DFT results

We ran r2SCAN meta-GGA on Al₂GaScN₄ [No. 6] (+4.5% biaxial strain in the (010) plane) (remark: without LO-TO splitting) and found that its ω_max(Γ) is 691 cm-1. When Zn₃Cu₂O₅ [No. 160] is calculated with MACE-MPA-0 (machine-learned potential), the lowest zone-center optical phonon frequency (negative if imaginary) is 39.03 cm-1.